Simulation summary

bare tungsten(110), reaction [C2H6N]* + HfCp2Me2 → Me* + [C2H6N]Hf(C5H5)2Me (HfCp2Me2 = bis(cyclopentadienyl)dimethylhafnium) at a full inhibitor layer of bis(dimethylamino)dimethylsilane (bound by SiMe2(NMe2)2 → SiC4H12N* + C2H6N*; 1.3 per nm²), 1.48 nm² cell, gas at 10 Pa
functional: transition-state theory on r2SCAN+rVV10
remark: not checked against measurements; with estimated vibrations
Arrhenius activation energy of the surface reaction starting from the adsorbed state at 250 °C: 1.85 eV
log10 of the frequency factor for reaction of the adsorbed molecule in s⁻¹ at 250 °C: 10.0
log10 of the first-order rate constant for reaction of the adsorbed species, in s⁻¹, at 250 °C: -7.9
common logarithm of the rate coefficient for the reverse process (per second) at 250 °C: -5.8
Arrhenius desorption energy E_des of the gaseous product, T = 250 °C: 1.01 eV
log10 of the prefactor of desorption of the gaseous product in s⁻¹ at 250 °C: 21.3

polar orthorhombic (Pca21) HfO2 with Ce on 6.25% of the cation sites, (001) film at -3% biaxial strain, one quasi-random Hf30Ce2O64 cell
functional: DFT (LDA)
remark: not checked against measurements
average clamped static dielectric constant: 20.7
static relative permittivity εr along the film normal at constant strain: 22.0
orientationally averaged ε∞: 5.36
clamped static relative permittivity along a (long axis): 18.3
ε22(0), electronic plus ionic, at fixed strain: 21.9
low-frequency dielectric constant along [001], the polar axis, at constant strain: 22.0

alpha-Al₂O₃, Fe interstitial, charge +3, spin 1/2, about Ci symmetry, nucleus: Fe with 6 O at 1.88 to 1.89 Å and 2 Al at 2.27 Å, part of the defect and with the most spin
functional: DFT-HSE06
remark: transition-metal guests' couplings missed their lab check; the orbital term is left out, and may be large
⁵⁷Fe isotropic HFC constant: -14.2 MHz
b(⁵⁷Fe) in A∥ = a + 2b: 16.2 MHz

gaseous IrHCl, name: chlorohydridoiridium
functional: B2GP-PLYP-D3(BJ)//ωB97X-D3(BJ)
remark: not checked against measurements; not a one-electron transition, so may not be a spectrum's first strong band
VEA: 1.70 eV

Σ25 (430)[001] symmetric tilt grain boundary in rock-salt MgO
functional: DFT-HSE06
remark: not checked against measurements; the work of separation may be too high; may not be converged; may depend on the cell's size
work of separation per unit area: 1.47 J/m²

gas-phase reaction SiH₂I₂ + N₂H₄ → SiH₂INHNH₂ + HI
functional: PBE0-D3(BJ)//ωB97X-D3(BJ)
molar reaction enthalpy ΔrH at T = 298 K: 16.8 kJ mol⁻¹

*CH₃CHCHC → *CH₂CHCHC + *H over Ir(111)
functional: r2SCAN+rVV10//rev-vdW-DF2
remark: not checked against measurements
reaction energy for separately adsorbed reactants and products: -0.30 eV

Si-doped rutile TiO₂ (1 Si replacing Ti in 8 formula units), (001) film at 0% biaxial strain, space group C2/m, the ideal rutile cell's axes a ≤ b, single domain at 0 K and fixed strain
functional: r2SCAN+rVV10 with PBEsol's Born charges and ε∞
remark: this method missed its lab check; undoped rutile TiO2 comes out much too soft
mean static relative permittivity: 96.2
out-of-plane static κ: 118
εa(0): 85.1
static relative permittivity along the b axis: 85.1
c-axis static dielectric constant: 118

beta-Si₃N₄, Au interstitial, net spin 1 μB at charge -2 and 0 μB at charge -3
functional: DD-r2SCAN
remark: one charge is never the lowest (negative U); such values missed their lab check
optical ionization energy (vertical) for electron detrapping from charge -3: 2.31 eV
vertical photoluminescence energy for hole capture at charge -3: 4.64 eV
vertical photoionization energy for hole emission from charge state -2: 6.91 eV

Si₂N₂O (Cmc2₁, #36), pair made of the H interstitial and the H interstitial, in its lowest form at each charge
functional: DFT-HSE06
remark: the pair may not be bound; not checked against measurements
formation energy change ΔE_form at the VBM for defect charge +2 and a -1.5% hydrostatic change in cell volume: -77 meV
formation energy change ΔE_form at the VBM for defect charge +2 and a +1.5% hydrostatic change in cell volume: 46 meV
E_form(ε_biax = -2%) − E_form(ε_biax = 0), (001) plane, q = +2, EF = EV: -266 meV
E_form(ε_biax = +2%) − E_form(ε_biax = 0), (001) plane, q = +2, EF = EV: 32 meV
change in defect formation energy at -1% strain under uniaxial stress along [100], charge state +2, Fermi level at the VBM: -33 meV
change in defect formation energy at +1% strain under uniaxial stress along [100], charge state +2, Fermi level at the VBM: 30 meV

underdense amorphous InGaZnO₄ of density 5.53 g/cm³, Zn atom (bonded to 4 O; 3.60 Å from the defect) at an O vacancy (charge +2; the missing O was bonded to 3 In and 1 Ga; nearest metals Ga at 2.1 Å, In at 2.4 Å, In at 2.4 Å, In at 2.6 Å and In at 3.1 Å)
functional: DFT-r2SCAN
remark: not checked against measurements; a learned potential made the glass; without the cell's charged background, about 0.2 eV higher per unit of positive charge; with the core hole its sign may differ
Zn 1s binding energy shift in the initial-state approximation, relative to the Zn mean in the pristine film: 0.11 eV
Zn 1s BE shift (initial state only, same atom, defective minus pristine): 0.18 eV

HF/anatase-TiO₂(101) (coverage 0.9 nm⁻², clean starting surface), 1.16 nm² cell
functional: r2SCAN+rVV10
remark: from a provisional projection
avg. ICOHP (Ti–O back bonds, intact), before modification, surface Ti binding 1 added F: -4.78 eV
post-modification mean ICOHP of surviving back bonds to O at surface Ti bonded to 1 added F: -3.81 eV